When tetragonal NbO$_{4}$V (I-4m2) (-0.5% biaxial strain in the (100) plane) is calculated with PBEsol, the net spin moment is 0.31 μ_B/atom.